Calculated properties

crystal  case  theory  remark  Hf 4f7/2 relative binding energy (substrate line set to zero) [eV]
hydroxylated (-111) surface of monoclinic HfO2 with 2.3 terminal and 2.3 bridging OH groups per nm²  surface Hf atom (bonded to 6 O, and to N of the adsorbate; 1.7 Å below the adsorbate-free surface's top heavy atom; one of 2 alike) beside intact adsorbed Hf(NEtMe)4, adsorbed at a surface density of 0.76 × 10¹⁴ per cm²  PBEsol ΔSCF on r2SCAN+rVV10 geometries  its lab check passed, but had no case like this; less sure for a transition metal in a compound  -0.07